Computed values

Formula & Symmetry & Method & Result \\
\hline
TaW4Ir5 & P4/mmm, #123 & r2SCAN & average Ta Bader charge 1.21 e; average W Bader charge 0.92 e; average Ir Bader charge -0.98 e \\
NbRuRhAu & Pmmm, #47 & r2SCAN & saturation magnetic polarisation J_s 0.065 T; spin polarization P at the Fermi energy -5 % \\